r2SCAN+rVV10 predicts that a vacuum-separated Hf0.5Zr0.5O2 (101) slab containing 8 cation planes and constructed from the tetragonal structure (space group P42/nmc) (indexed using lattice parameters 3.6, 3.6 and 5.2 Å, Hf planes alternating with Zr planes, 4 exchange(s) of type O → 2 F per 45 Å² on each of the two surfaces) (remark: not checked against measurements; it may have no barrier to the lower form; only metastable) has an in-plane surface stress τ in the direction of the 7.16 Å cell vector (positive in tension) of -1.43 N/m, a surface stress τ transverse to the 7.16 Å unit-cell edge (τ > 0 tensile) of -0.34 N/m and an absolute value of the shear surface stress τxy with x parallel to the 7.16 Å lattice vector of 0.16 N/m.